BEEF-vdW on rescaled rev-vdW-DF2 geometries gives Zr substituting for one Mo atom in the outermost plane of stepped Mo(321) (remark: the same calculation in rev-vdW-DF2 missed its lab check on pure metals) a substitution energy (Zr taken from solid Zr, Mo returned to solid Mo) of -1.01 eV and a segregation energy (from the like site 4.0 Å deep, negative if this site is favored) of -0.82 eV.
rev-vdW-DF2 predicts that Ir in place of one Rh atom 4.5 Å below the stepped Rh(211) surface (remark: this method missed its lab check on pure metals) has a substitution energy (Ir taken from solid Ir, Rh returned to solid Rh) of -0.08 eV.
RPBE on rescaled rev-vdW-DF2 geometries predicts that Pt substituted for one Ta atom 0.6 Å beneath the N-terminated (10-11) surface of ε-TaN (remark: the same calculation in rev-vdW-DF2 missed its lab check on pure metals) has a substitution energy (Pt taken from solid Pt, Ta returned to solid Ta) of 1.55 eV.
r2SCAN gives Re at an Ti site in a-TiSi (sample mean, one value per site) (remark: not checked against measurements; a learned potential made the glass) a substitution energy (against bulk Re and bulk Ti) of 0.93 eV.
RPBE on rescaled rev-vdW-DF2 geometries predicts that one iridium atom incorporated on the tungsten sublattice of tetragonal WSi2 at 3.1 Å below the silicon-terminated (112) face (remark: the same calculation in rev-vdW-DF2 missed its lab check on pure metals) has a substitution energy (Ir taken from solid Ir, W returned to solid W) of -0.20 eV and a segregation energy (from the like site 5.1 Å deep, negative if this site is favored) of -0.27 eV.
RPBE on rescaled rev-vdW-DF2 geometries gives Sc in place of one Si atom in the top plane of the Si-terminated TaSi2(10-12) surface (remark: the same calculation in rev-vdW-DF2 missed its lab check on pure metals) a substitution energy (Sc taken from solid Sc, Si returned to solid Si) of 0.53 eV and a segregation energy (from the like site 4.2 Å deep, negative if this site is favored) of -0.87 eV.
r2SCAN gives V at an W site in a-W2C (sample mean, one value per site) (remark: not checked against measurements; a learned potential made the glass) a substitution energy (against bulk V and bulk W) of -1.16 eV.
BEEF-vdW on rescaled rev-vdW-DF2 geometries gives Ru in place of one Al atom 5.7 Å below the Al-terminated NiAl(100) surface (remark: the same calculation in rev-vdW-DF2 missed its lab check on pure metals; the clean slab may be magnetic) a substitution energy (Ru taken from solid Ru, Al returned to solid Al) of 2.04 eV.
rev-vdW-DF2 gives Sc in place of one Al atom in the top plane of the Al/Co-terminated CoAl(110) surface (remark: this method missed its lab check on pure metals) a substitution energy (Sc taken from solid Sc, Al returned to solid Al) of -0.15 eV and a segregation energy (from the like site 4.1 Å deep, negative if this site is favored) of -0.77 eV.
RPBE on rescaled rev-vdW-DF2 geometries predicts that Nb in place of one Pd atom 1.9 Å below the Pd(100) surface (remark: the same calculation in rev-vdW-DF2 missed its lab check on pure metals) has a substitution energy (Nb taken from solid Nb, Pd returned to solid Pd) of -2.93 eV and a segregation energy (from the like site 3.9 Å deep, negative if this site is favored) of -0.20 eV.
rev-vdW-DF2 predicts that a substitutional Sc impurity at a lattice site 3.7 Å beneath the (110) surface of Cu (remark: this method missed its lab check on pure metals) has a substitution energy (Sc taken from solid Sc, Cu returned to solid Cu) of -0.19 eV.
RPBE on r²SCAN geometries gives Ga at an W site in a-W64B20N16 (sample mean, one value per site) (remark: not checked against measurements; a learned potential made the glass) a substitution energy (against bulk Ga and bulk W) of 0.93 eV.
RPBE on r²SCAN geometries gives Au at an W site in a-Ni55W45 (sample mean, one value per site) (remark: not checked against measurements; a learned potential made the glass; only 1 site gave a value) a substitution energy (against bulk Au and bulk W) of 0.78 eV.
RPBE on rescaled rev-vdW-DF2 geometries gives Ga in place of one Si atom 3.3 Å below the Ni/Si-terminated NiSi(010) surface (axes b < a < c) (remark: the same calculation in rev-vdW-DF2 missed its lab check on pure metals) a substitution energy (Ga taken from gaseous GaH3 minus 3/2 H2, Si returned to solid Si) of -0.89 eV and a segregation energy (from the like site 5.0 Å deep, negative if this site is favored) of -0.05 eV.
PBEsol on r²SCAN geometries predicts that Be on Ta's site in amorphous Ta75Si25 (mean over sites) (remark: not checked against measurements; a learned potential made the glass) has a substitution energy (against bulk Be and bulk Ta) of 0.40 eV.
RPBE on rescaled rev-vdW-DF2 geometries gives one copper atom incorporated on the silicon sublattice of Ti5Si3 at 2.6 Å below the Si/Ti-terminated (0001) face (remark: the same calculation in rev-vdW-DF2 missed its lab check on pure metals) a substitution energy (Cu taken from solid Cu, Si returned to solid Si) of 1.89 eV and a segregation energy (from the like site 5.1 Å deep, negative if this site is favored) of -0.18 eV.
rev-vdW-DF2 gives the Si/Ti-terminated C54-TiSi2(131) surface with one top-plane Ti atom replaced by Pt (axis convention a < b < c) (remark: this method missed its lab check on pure metals) a substitution energy (Pt taken from solid Pt, Ti returned to solid Ti) of -0.76 eV and a segregation energy (from the like site 4.6 Å deep, negative if this site is favored) of -1.67 eV.
RPBE on rescaled rev-vdW-DF2 geometries gives Sc_Si in ZrSi2(021) (Si termination, depth 5.3 Å) (c shortest, b longest axis (c < a < b)) (remark: the same calculation in rev-vdW-DF2 missed its lab check on pure metals) a substitution energy (Sc taken from solid Sc, Si returned to solid Si) of 1.52 eV.
r²SCAN+rVV10 on rescaled rev-vdW-DF2 geometries gives a substitutional H impurity at a lattice site 4.7 Å beneath the (111) surface of Al (side-of-vacancy site for H, vacancy formation energy included) (remark: the same calculation in rev-vdW-DF2 missed its lab check on pure metals) a substitution energy (H taken from gaseous ½ H2, Al returned to solid Al) of 1.11 eV.
rev-vdW-DF2 gives H in place of one Ru atom 0.8 Å below the stepped Ru(10-15) surface (H sits at the side of the vacancy, whose formation is included) (remark: this method missed its lab check on pure metals; metastable, as the impurity lies lower away from the site) a substitution energy (H taken from gaseous ½ H2, Ru returned to solid Ru) of 1.07 eV and a segregation energy (from the like site 3.9 Å deep, negative if this site is favored) of -1.49 eV.
rev-vdW-DF2 gives Sb substituted for one Si atom 2.7 Å below the Si-terminated hexagonal MoSi2(10-11) surface (remark: this method missed its lab check on pure metals) a substitution energy (Sb taken from gaseous SbH3 minus 3/2 H2, Si returned to solid Si) of 0.40 eV and a segregation energy (from the like site 4.5 Å deep, negative if this site is favored) of -0.24 eV.
RPBE on rescaled rev-vdW-DF2 geometries gives substitutional Pd at a top-layer Ni site of the Ni-terminated δ-Ni2Si(100) surface (b < a < c setting) (remark: the same calculation in rev-vdW-DF2 missed its lab check on pure metals; the clean slab may be magnetic) a substitution energy (Pd taken from solid Pd, Ni returned to ferromagnetic solid Ni) of -0.47 eV.
BEEF-vdW on rescaled rev-vdW-DF2 geometries gives one iridium atom incorporated on the silicon sublattice of TiSi at 3.4 Å below the Si/Ti-terminated (210) face (axes b < c < a) (remark: the same calculation in rev-vdW-DF2 missed its lab check on pure metals) a substitution energy (Ir taken from solid Ir, Si returned to solid Si) of 0.71 eV and a segregation energy (from the like site 5.0 Å deep, negative if this site is favored) of -0.14 eV.
PBEsol on r²SCAN geometries predicts that Pt at an Ti site in a-Ti38B25N37 (sample mean, one value per site) (remark: not checked against measurements; a learned potential made the glass) has a substitution energy (against bulk Pt and bulk Ti) of 3.11 eV.
BEEF-vdW on rescaled rev-vdW-DF2 geometries gives H-doped Ir(100) (one substitutional H in the topmost layer) (side-of-vacancy site for H, vacancy formation energy included) (remark: the same calculation in rev-vdW-DF2 missed its lab check on pure metals; the real surface reconstructs, unlike this one; metastable, as the impurity lies lower away from the site) a substitution energy (H taken from gaseous ½ H2, Ir returned to solid Ir) of 0.97 eV and a segregation energy (from the like site 3.8 Å deep, negative if this site is favored) of -1.22 eV.
RPBE on r²SCAN geometries gives Mg at an Ta site in a-Ta75Si25 (sample mean, one value per site) (remark: not checked against measurements; a learned potential made the glass) a substitution energy (against bulk Mg and bulk Ta) of 1.07 eV.
PBEsol on r²SCAN geometries gives Hf at an Nb site in a-Ni60Nb40 (sample mean, one value per site) (remark: not checked against measurements; a learned potential made the glass; only 2 sites gave a value) a substitution energy (against bulk Hf and bulk Nb) of -0.53 eV.
RPBE on rescaled rev-vdW-DF2 geometries predicts that Ga in place of one Ti atom in the top plane of the Ti(0001) surface (remark: the same calculation in rev-vdW-DF2 missed its lab check on pure metals; magnetic, but relaxed without spin; not fully relaxed) has a substitution energy (Ga taken from gaseous GaH3 minus 3/2 H2, Ti returned to solid Ti) of -2.73 eV and a segregation energy (from the like site 4.5 Å deep, negative if this site is favored) of -0.51 eV.
r2SCAN gives Pt on Ru's site in amorphous Ru50Ta50 (mean over sites) (remark: not checked against measurements; a learned potential made the glass; only 2 sites gave a value) a substitution energy (against bulk Pt and bulk Ru) of -0.77 eV.
BEEF-vdW on rescaled rev-vdW-DF2 geometries predicts that Si-terminated MnP-type RhSi(011) with one Si atom replaced by Zr at a depth of 4.2 Å (b < a < c setting) (remark: the same calculation in rev-vdW-DF2 missed its lab check on pure metals; a whole plane shifted sideways, so it may depend on the slab's size) has a substitution energy (Zr taken from solid Zr, Si returned to solid Si) of 1.40 eV.
BEEF-vdW on rescaled rev-vdW-DF2 geometries gives Nb substituting for one Cu atom at a depth of 1.0 Å in Al-terminated θ-CuAl2(001) (remark: the same calculation in rev-vdW-DF2 missed its lab check on pure metals) a substitution energy (Nb taken from solid Nb, Cu returned to solid Cu) of 0.76 eV.
RPBE on r²SCAN geometries gives Ge on Ta's site in amorphous Ta50C25N25 (mean over sites) (remark: not checked against measurements; a learned potential made the glass) a substitution energy (against bulk Ge and bulk Ta) of 2.78 eV.